Simulation summary

trigonal Al2Zr3HfC2 [P3m1], neutral vacancy on the aluminum sublattice (V_Al) (next to 6 Al and 6 Zr), 32-atom supercell by HSE06 => density of states N(E) averaged over approximately E_F ± 0.4 eV 0.320 states/eV per atom
orthorhombic In3Te [Pnma] by PBEsol => volume 27.8 Å³ per atom
hexagonal Hg2U [P6/mmm], (10-11) face, 9.8-Å-thick slab by MS-B86bl => work function φ 3.76 eV
monoclinic Ti5ZrC6 [C2/m], neutral vacancy on the titanium sublattice (V_Ti) (site 2 of 3), 36-atom supercell by HSE06 => density of states N(E) averaged over approximately E_F ± 0.4 eV 0.176 states/eV per atom